a-InZnO (In:Zn = 2:1), In atom (bonded to 5 O; to 6 O without the defect; 2.02 Å from the defect) at an O vacancy (charge +2; the missing O was bonded to 3 In; nearest metals In at 2.0 Å, In at 2.3 Å, Zn at 3.3 Å, In at 3.3 Å and In at 3.6 Å) by r2SCAN meta-GGA (remark: not checked against measurements; a learned potential made the glass; the structure isn't a minimum in HSE06; includes a lasting rearrangement of the glass; without the cell's charged background, about 0.2 eV higher per unit of positive charge; with the core hole its sign may differ) → In 1s BE shift (initial state only) vs. mean In BE of the defect-free film 0.34 eV, In 1s binding energy shift in the initial-state approximation, relative to the same atom without the defect 0.42 eV
bare α-Al2O3(0001), ordered monolayer of the carboxylic acid C7H5F9O2 (R-COOH → RCOO* + H*, R = 1H,1H,2H,2H-perfluorohexyl, H* on a surface anion), 2.04 molecules per nm², 2 per cell by r2SCAN+rVV10 on rev-vdW-DF2 geometries (remark: this kind of calculation missed its lab check; such changes were mostly too negative; includes a rearrangement of the surface; a surface atom has sunk, which raises the work function, and another form may be as low) → work function shift relative to the uncoated surface, from the vacuum potential step in the absence of band bending -0.26 eV
amorphous InGaZnO_x (In/Ga/Zn molar ratio 3/1/1), O atom (of a hydroxyl; neighbours In at 2.17 Å (which has 5 O), In at 2.37 Å (6 O), In at 2.55 Å (6 O); H at 0.993 Å; 0.99 Å from the defect) at interstitial H (charge +1; as a hydroxyl; nearest metals In at 2.4 Å, Zn at 2.6 Å, In at 2.6 Å, In at 2.9 Å and Ga at 3.0 Å) by r2SCAN with a full core hole (remark: such values missed their lab check; a learned potential made the glass) → E_onset(with defect) − E_onset(without defect) for the same atom's O K-edge absorption 1.82 eV, ΔE_centroid (O K-edge XAS, relative to the same atom without the defect) 1.28 eV
monoclinic HfO2 (P21/c), Lu on Hf's site next to Y on Hf's site, charge -1, spin 1/2, about C1 symmetry, nucleus: Hf with 7 O at 2.05 to 2.21 Å, 2.1 Å from the atom with the most spin by DD-PBE0 on HSE06 geometries (remark: this charge is never the stable one) → spin density integrated over the atom's Voronoi cell -0.016 electrons
clean Mo(110) + 3.6 Cl/nm², recoil ejection of MoCl from the surface, kick along the outward normal to the group MoCl as a whole with ligands that it shared with its neighbours, which has 10 Mo-Mo and 2 Cl-Mo bonds to the surface and whose Mo lies 1.92 Å below the highest atom, 0.84 nm² cell at 0 K by PBEsol on r2SCAN geometries (remark: the same calculation in r2SCAN missed its lab check on differences between elements' cohesive energies) → energy cost of removing a neutral MoCl group with both fragment and surface held rigid 10.12 eV
beta-Ga2O3 (C2/m), vanadium (V, which isn't a vacancy) on Ga's site, charge +1, spin 1/2, on the Ga site with 6 O at a mean 2.00 Å, about Cs symmetry, nucleus: Ga with 4 O at 1.83 to 1.88 Å, 3.47 Å from the atom with the most spin, mean of 2 alike by DD-PBE0 on HSE06 geometries → ⁶⁹Ga quadrupole coupling constant 18.0 MHz, spin density integrated over the atom's Voronoi cell 0.000 electrons
cubic carbon (#227), Y_C, overall spin moment 0 μB when the defect charge is +1, 1 μB when it is 0 by HISS (remark: the spin is unsure; may be a broken-symmetry spin state) → configuration coordinate displacement ΔQ for the +1/0 transition 0.32 amu^½ Å, maximum atomic displacement between charge states +1 and 0 0.04 angstrom
antiferrodistortive STO, (H_i–Al_Ti) defect complex, charge +1, spin 1/2, about C1 symmetry, nucleus: Al with 6 O at 1.85 to 2.06 Å and 1 H at 2.06 Å, part of the defect, 1.89 Å from the atom with the most spin by HSE06 hybrid DFT (remark: some of the distortion may be the host's own) → ²⁷Al nuclear quadrupole coupling constant (NQCC) 4.74 MHz, asymmetry of the EFG tensor 0.51, spin density integrated over the atom's Voronoi cell -0.011 electrons, integrated s spin density inside the atomic PAW sphere -0.003 electrons, p-orbital spin population in the atom's PAW sphere -0.005 electrons, d-orbital spin population in the atom's PAW sphere -0.003 electrons
HfO2 (Pca2₁) doped with Ce at 12.5% of the cation sublattice, lattice-matched to the polar phase's (001) plane under 0% biaxial strain, own minimum-energy orientation, cation disorder from a single Hf28Ce4O64 SQS by GGA-PBEsol (remark: not checked against measurements) → total energy relative to the ferroelectric orthorhombic (Pca2_1) film 0.0 meV per formula unit
NH2 adsorbed on the MeCp-precovered Rh(111) surface (1.9 MeCp/nm²), cell cross-section 1.57 nm^2 by RPBE//rev-vdW-DF2 (remark: the same calculation in rev-vdW-DF2 missed its lab check on clean surfaces) → formation energy referenced to gas-phase NH3 and H2 0.22 eV
clean TiN(100), ordered monolayer of the carboxylic acid C12H24O3 (R-COOH → RCOO* + ½ H2, R = 11-hydroxyundecyl), packing density 4.48 molecules/nm², 2 per supercell by rev-vdW-DF2 (remark: this kind of calculation missed its lab check; such tilts were far too large) → average tilt of the tails away from the perpendicular to the surface 37 deg
N vacancy in the vicinity of the a-Si3N4/a-Al2O3 interface, site in the amorphous Si3N4 film, 1.2 Å off interface 2, CN = 3 (Si) by r2SCAN meta-GGA (remark: one site in one model; the defect moves or rebonds away from this site; the same calculation in HSE06 missed its lab check) → effective correlation energy U_eff at charge state 0 -0.21 eV
alpha-silicon nitride, As_Si, Wyckoff position 6c, coordinated by 4 N at an average distance of 1.74 Å by HSE06 hybrid DFT (remark: this charge state isn't settled) → As–N nearest-neighbour bond length for charge -5 1.89 angstrom, distance of the As atom from the lattice site, charge -5 2.79 angstrom
gaseous Ti(OiPr)4, name: tetraisopropoxotitanium (TTIP) by binary-encounter-Bethe (BEB) theory on G0W0 levels//ωB97X-D3(BJ) (remark: not checked against measurements) → σ_ion (total, electron impact, 10 eV) 0.108 Å², σ_ion (total, electron impact, 12 eV) 1.28 Å², σ_ion (total, electron impact, 15 eV) 5.42 Å², σ_ion (total, electron impact, 20 eV) 15.6 Å², σ_ion (total, electron impact, 30 eV) 30.6 Å², σ_ion (total, electron impact, 50 eV) 43.3 Å²
gaseous TeCl(NiPr2), name: chloro(diisopropylamido)tellurium by G0W0@ωB97X-D3(BJ)//ωB97X-D3(BJ) (remark: not checked against measurements) → E_B of occupied level 2 (numbered from the HOMO, degenerate levels grouped) 8.9 eV, E_B of occupied level 3 (numbered from the HOMO, degenerate levels grouped) 10.7 eV, E_B of occupied level 4 (numbered from the HOMO, degenerate levels grouped) 11.4 eV, E_B of occupied level 5 (numbered from the HOMO, degenerate levels grouped) 11.8 eV, E_B of occupied level 6 (numbered from the HOMO, degenerate levels grouped) 12.1 eV, E_B of occupied level 7 (numbered from the HOMO, degenerate levels grouped) 12.3 eV
antipolar Pbca phase of Hf0.75Zr0.25O2 with 3.12% Si substitution on the cation sublattice, zero pressure, one Hf23Zr8SiO64 SQS by r2SCAN+rVV10 → Bader charge of Si (average) 3.27 e, Bader charge of Hf (average) 2.73 e, Bader charge of Zr (average) 2.69 e, Bader charge of O (average) -1.37 e